Au2 Ca1 Si1 Zn1 (P4/nmm, tetragonal)
functional: r2SCAN
volume: 19.4 Å³/atom

Zn3H2Cl4 (Fdd2)
functional: r2SCAN
density: 2.64 g/cm³
energy above competing phases: 54 meV/atom
cohesive energy: 2.45 eV/atom

Al1 Ce2 Si3 (Imm2, orthorhombic)
functional: r2SCAN
formation energy: -0.68 eV/atom

Ba1 Fe4 K1 P4 (Cmmm, orthorhombic)
functional: r2SCAN
net magnetic moment: 0.00 μB/atom

Cd1 O6 Pt3 (Cmmm, orthorhombic)
functional: HSE06
calculated band gap: 1.25 eV

Be2 Li10 O7 (P-1, triclinic)
functional: PBE
calculated least direct gap: 4.88 eV

Co2 O5 Sr2 (Pmc2_1, orthorhombic)
functional: r2SCAN+U+rVV10
density: 5.23 g/cm³
energy above competing phases: 12 meV/atom

Na4CuMn5O10 (P-1), species: O2
functional: r2SCAN
energy to give off O2: 4.72 eV per molecule
mass that the first step gives off as O2: 2.7 %